Calculated properties

DFT (r2SCAN) gives Mg in fcc Cu: grain-boundary diffusion, Σ9 (221)[1-10] symmetric tilt (remark: this method missed its lab check) a migration energy of the Mg–vacancy pair on Cu sites along [1-10] of 0.82 eV and a migration energy of the Mg–vacancy pair on Cu sites along [11-4] of 1.31 eV.